DFT results

r2SCAN+rVV10 run on single Cu adatom on the Mo(110) surface alloy with 25 at.% Pd in the outermost layer (remark: the added element's arrangement is assumed) finished: nearest-neighbour distance to Pd at the preferred adsorption site = 2.46 Å, adatom z coordinate at its ground-state site, with the clean surface's topmost atom at z = 0 = 1.69 Å, Bader charge at the most stable site = -0.18 e, abs(ms) of the adatom from Hirshfeld partitioning, lowest-energy adsorption site = 0.00 μB
r2SCAN+rVV10 run on individual copper adatom on a two-monolayer pseudomorphic palladium film on Ru(0001) (remark: the added element's arrangement is assumed) finished: distance to the closest Pd atom at the transition state for the easiest surface hop = 2.40 Å, saddle-point height over the outermost atom of the clean surface, lowest-energy hopping path = 1.87 Å, Bader partial charge at the lowest-barrier hop's transition state = 0.27 e, abs(μ_spin) on the adatom (Hirshfeld, easiest-hop saddle) = 0.00 μB
r2SCAN+rVV10 run on Cu adatom on a pseudomorphic monolayer of Pd on Cu(111) (remark: the adatom is metastable, as it's lower once it enters or rearranges the surface; the adatom is partly embedded, or the surface buckles under it; the added element's arrangement is assumed) finished: nearest-neighbour distance to Pd at the preferred adsorption site = 2.51 Å, adatom z coordinate at its ground-state site, with the clean surface's topmost atom at z = 0 = 2.17 Å, Bader charge at the most stable site = 0.21 e, abs(ms) of the adatom from Hirshfeld partitioning, lowest-energy adsorption site = 0.00 μB